Calculated properties

wurtzite AlN with In on 25% of the cation sites, with the dopants filling whole columns along c, stress-free, Al36In12N48 cell | HSE (remark: the same calculation in r2SCAN+rVV10 missed its lab check) | optical permittivity perpendicular to c 4.64 | optical permittivity along c 4.82
wurtzite-type Al0.67Sc0.33N containing Si at 6.25% of cation sites and charge-balancing cation vacancies at 2.08% of cation sites, stress-free, one quasi-random Al28Sc16Si3N48 cell | GGA-PBEsol (remark: the same calculation in r2SCAN+rVV10 missed its lab check) | optical permittivity perpendicular to c 5.43 | optical permittivity along c 5.71
wurtzite AlN with In on 8.33% of the cation sites, (0001) film at 0% biaxial strain, one quasi-random Al44In4N48 cell | r²SCAN (remark: the same calculation in r2SCAN+rVV10 missed its lab check) | optical permittivity perpendicular to c 4.37 | optical permittivity along c 4.56
wurtzite GaN with Ca on 8.33% of the cation sites and Si on 8.33% of the cation sites, (0001) film at +2% biaxial strain, one quasi-random Ga40Ca4Si4N48 cell | GGA-PBEsol (remark: the same calculation in r2SCAN+rVV10 missed its lab check) | optical permittivity perpendicular to c 6.04 | optical permittivity along c 6.09
wurtzite GaN with Be on 16.7% of the cation sites and Ti on 16.7% of the cation sites, stress-free, one quasi-random Ga32Be8Ti8N48 cell | r²SCAN (remark: the same calculation in r2SCAN+rVV10 missed its lab check) | optical permittivity perpendicular to c 5.93 | optical permittivity along c 6.19
wz-AlN with a cation-site Lu concentration of 33.3%, stress-free, one quasi-random Al32Lu16N48 cell | r²SCAN (remark: the same calculation in r2SCAN+rVV10 missed its lab check) | optical permittivity perpendicular to c 4.99 | optical permittivity along c 5.16
wurtzite GaN doped with Sc (33.3% of all cation sites), with the dopants restricted to alternating c-planes, stress-free, Ga32Sc16N48 cell | HSE (remark: the same calculation in r2SCAN+rVV10 missed its lab check) | optical permittivity perpendicular to c 5.46 | optical permittivity along c 5.43
wurtzite Al0.67Sc0.33N with Y on 8.33% of the cation sites, (0001) film at 0% biaxial strain, one quasi-random Al28Sc16Y4N48 cell | r2SCAN+rVV10 (remark: this method missed its lab check) | optical permittivity perpendicular to c 5.21 | optical permittivity along c 5.40
Zn and Zr co-doped wurtzite GaN (25% and 25% of cation sites, respectively), stress-free, one quasi-random Ga24Zn12Zr12N48 cell | HSE (remark: the same calculation in r2SCAN+rVV10 missed its lab check) | optical permittivity perpendicular to c 5.83 | optical permittivity along c 5.95
hexagonal wurtzite AlN with a cation-site Si fraction of 4.17% and an anion-site C fraction of 4.17%, stress-free, one quasi-random Al46Si2C2N46 cell | HSE (remark: the same calculation in r2SCAN+rVV10 missed its lab check) | optical permittivity perpendicular to c 4.22 | optical permittivity along c 4.41
wz-AlN with a cation-site Sc concentration of 8.33%, (0001) film at -3% biaxial strain, one quasi-random Al44Sc4N48 cell | r²SCAN (remark: the same calculation in r2SCAN+rVV10 missed its lab check) | optical permittivity perpendicular to c 4.33 | optical permittivity along c 4.58
B and Y co-doped wurtzite AlN (4.17% and 4.17% of cation sites, respectively), stress-free, one quasi-random Al44B2Y2N48 cell | HSE (remark: the same calculation in r2SCAN+rVV10 missed its lab check) | optical permittivity perpendicular to c 4.29 | optical permittivity along c 4.44
As-doped wurtzite GaN (2.08% anion substitution), stress-free, Ga48N47As cell | GGA-PBEsol (remark: the same calculation in r2SCAN+rVV10 missed its lab check) | optical permittivity perpendicular to c 6.04 | optical permittivity along c 6.25
Li and Ta co-doped wurtzite AlN (4.17% and 4.17% of cation sites, respectively), stress-free, one quasi-random Al44Li2Ta2N48 cell | HSE (remark: the same calculation in r2SCAN+rVV10 missed its lab check) | optical permittivity perpendicular to c 4.29 | optical permittivity along c 4.52
wurtzite Ga0.75Sc0.25N with Al on 33.3% of the cation sites, stress-free, one quasi-random Ga20Al16Sc12N48 cell | LDA (remark: the same calculation in r2SCAN+rVV10 missed its lab check) | optical permittivity perpendicular to c 5.63 | optical permittivity along c 5.84
wurtzite GaN with Sc on 16.7% of the cation sites, (0001) film at +1% biaxial strain, one quasi-random Ga40Sc8N48 cell | GGA-PBEsol (remark: the same calculation in r2SCAN+rVV10 missed its lab check) | optical permittivity perpendicular to c 6.12 | optical permittivity along c 6.28